First-principles data

| crystal | space group | system | theory | result |
|---|---|---|---|---|
| KAs4O6(N3) | #191 | negative charge carriers (e⁻) | r2SCAN with spin–orbit coupling | Seebeck coefficient at 300 K and a carrier concentration of 1e+18 cm⁻³ -401 μV K⁻¹; Seebeck coefficient at 300 K and a carrier concentration of 1e+19 cm⁻³ -211 μV K⁻¹; Seebeck coefficient at 300 K and a carrier concentration of 1e+20 cm⁻³ -64 μV K⁻¹; Seebeck coefficient at 300 K and a carrier concentration of 1e+21 cm⁻³ -54 μV K⁻¹ |
| Sr(OH)2·H2O | #26 | - | r2SCAN+rVV10 | RMS atomic displacement (H, a axis, 298 K) 0.183 Å; r.m.s. amplitude of vibration of hydrogen parallel to the b axis at 298 K 0.166 Å; rms thermal displacement of H atoms parallel to c at 298 K 0.177 Å |